Computed values

Formula & Symmetry & System & Method & D(E) averaged from about 0.4 eV below to about 0.4 eV above EF [states/eV per atom] & Spin polarisation of the electronic states near the Fermi level [%] & Largest local spin magnetic moment μ_spin [μ_B] & E_strain [meV per atom] & Average in-plane stress (tensile positive) [GPa] \\
\hline
orthorhombic Mn3FeCo2Ni6 & Pmm2, No. 25 & biaxially strained by -1% in the (001) plane & GGA-PBEsol & 1.222 & 17.20 & 2.690 & 3.097 & -4.701 \\